DFT results

Cu$_3$Mn$_2$O$_8$ (P$\bar{1}$, triclinic) by r2SCAN+U -> incompressibility 77 GPa
MgCrFe2B4 (Pmmm) by r2SCAN meta-GGA -> incompressibility 163 GPa
TlTaS3 (Pnma) by r2SCAN meta-GGA -> incompressibility 34 GPa
MgNb2O6 (Pbcn) by r2SCAN meta-GGA -> incompressibility 150 GPa